Calculated properties

1. sodium neptunium palladium phosphide (NaNpPd2P2) [P-3m1]: r²SCAN density of states at the Fermi level with spin-orbit coupling 0.44 per eV per atom
2. HfMnGa2 intermetallic [P4/mmm]: r²SCAN density of states at the Fermi level with spin-orbit coupling 0.36 per eV per atom